DFT results

formula; space group; method; calculated energy band gap [eV]
B3N2As; R32; hybrid DFT (HSE06); 1.93
Ga2AlBP4; R3m; DFT (r2SCAN); 1.13